First-principles data

According to hybrid DFT (HSE06), hexagonal lithium tantalum niobium oxide Li2TaNbO4 (P-6m2, No. 187) (superlattice with a 1 + 1 repeat) has a volume of 9 Å3/atom.